Simulation summary

compound; symmetry; case; method; remark; result
Al2Si2SO5; Cm; -; SevenNet-l3i5 (machine-learned potential); -; V/N 12 Å³ per atom
tetragonal intermetallic Mn2Fe3Pd3Ni2; P4mm, tetragonal; (1 1 0)-oriented surface, 7.6 Å film; DFT (PBEsol); not the ground state; "N(E) within ~0.2 eV of E_F 0.804 states/eV per atom; spin polarization near E_F -52.87 %; largest local magnetic moment (spin contribution) 4.222 μB"
tetragonal intermetallic TaCuZn2; P4mm, tetragonal; (1 1 0)-oriented surface, 7.9 Å film; HISS+SOC; -; N(E) within ~0.2 eV of E_F 0.339 states/eV per atom
gamma-copper molybdate; -; -; HSE06 hybrid DFT; doubtful: the run may have ended in a false, metastable or unconverged electronic or spin state; "calculated widest band gap in the vicinity of the Fermi level 3.288 eV; calculated energy gap between occupied and unoccupied states 3.288 eV"
rhombohedral MgZn6Se5Te2; R3m, rhombohedral; -; HSE06 hybrid DFT; -; "calculated widest band gap in the vicinity of the Fermi level 1.245 eV; calculated energy gap between occupied and unoccupied states 1.245 eV"
orthorhombic intermetallic CoNi3Al4; Pmmm, orthorhombic; copper incorporated on the cobalt sublattice, 1 in 4; DFT (PBEsol); -; N(E) within ~0.4 eV of E_F 0.488 states/eV per atom
YNiAl4Ge2; R-3m; (11-20) surface, 8.1 Å film; DFT (PBEsol); -; work function Φ 4.3 eV
La4Al3FeC4N4; I-42m; -; MACE-MPA-0 (machine-learned potential); -; Θ_D (elastic) 433.6 K
monoclinic Ga2SSeTe; Cm, monoclinic; -; MS1; -; electron band mass 0.22 m₀
rhombohedral manganese tungsten oxide Mn3WO6; R-3, rhombohedral; tantalum incorporated on the tungsten sublattice (site 1 of 2), 1 in 4; HSE06 hybrid DFT; not the ground state; "calculated widest band gap in the vicinity of the Fermi level 2.130 eV; calculated energy gap between occupied and unoccupied states 0.000 eV; net spin magnetisation per cell 59 μB; largest local magnetic moment (spin contribution) 4.522 μB"
rhombohedral copper indium sulfide; R3m, rhombohedral; (11-20)-oriented surface, 5.8 Å film; r2SCAN meta-GGA; -; "mean nearest-neighbour distance 2.298 Å; distance between the top and bottom atomic planes of the slab 4.232 Å; minimum nearest-neighbour distance 2.204 Å"
intermetallic PtAu3; -; slab model of the (110) surface, about 8 Å thick ({100} on the underlying cubic axes), with Fe for the outermost Au; DFT (PBEsol); -; work function Φ 4.6 eV